Calculated properties

Compound, Space group, Case, Method, Longest Cr bond length in the first coordination shell [angstrom], ε⊥ (normal to the (010) plane) [%]
Cr2Ta2C3, #12, under biaxial strain of +3% in the (010) plane, DFT-r2SCAN, 2.020, -1.398